First-principles data

PBEsol (partly with r2SCAN force constants) + T-matrix and Boltzmann transport gives Cu at the C position (Cu_C) in 4H-SiC (4H phase, Cu displaced from the quasi-cubic C site on relaxation, +3 charge state, 1×10²⁰ defects per cm³, without phonon-electron scattering, isotropic average) (remark: the same calculation in r2SCAN missed its lab check on dopants that give free carriers; the defect's scattering is probably a little low; may not be converged in the phonon mesh; from a small supercell, whose images affect the defect strongly) a lattice thermal conductivity reduction at room temperature of 69 % and an added lattice thermal resistivity Δ(1/κ_L) at room temperature of 5.1 m K/kW.